S solute at the fcc Cu Σ5 (001) twist grain boundary, most stable site, solute coverage of 1 atom per 0.64 nm² by DFT (r2SCAN) → shortest S-Cu distance from the solute 2.32 Å, QTAIM charge of the S solute -0.78 e, V_Voronoi of the S solute 11.9 Å^3
S substituting for Cu at the metastable form of the coincidence interface of Al-terminated θ-CuAl2(001) with N-terminated WC-type TaN(0001), most favorable segregation site, 1 solute per 1.08 nm², supercell with 3:15 surface cells, rotation angle 15°, in-plane strains in TaN of 0.1% and -3.7% by DFT (r2SCAN) (remark: an idealized interface, with no sites tried inside the TaN; the clean interface may be only metastable; a lower structure may exist) → shortest S-Cu distance from the solute 2.24 Å, shortest S-Al distance from the solute 2.30 Å, QTAIM charge of the S solute -1.21 e, V_Voronoi of the S solute 18.7 Å^3
S at the coincidence interface of Cu(111) with Ru(0001), most stable site, one solute atom per 0.72 nm², matched at 13:12 surface cells, rotated by 16.1°, Ru strained by -2.7% and -2.7% by DFT (r2SCAN) (remark: an idealized interface, with no sites tried inside the Ru) → shortest S-Cu distance from the solute 2.26 Å, shortest S-Ru distance from the solute 2.29 Å, QTAIM charge of the S solute -0.67 e, V_Voronoi of the S solute 12.5 Å^3